At the LDA level, Li4ClF3 (Pm-3m) (remark: doubtful: the cell and its end members may not have kept one structure) shows an energy relative to the composition-weighted average of LiCl and LiF in their Fm-3m forms of 182.9 meV atom⁻¹.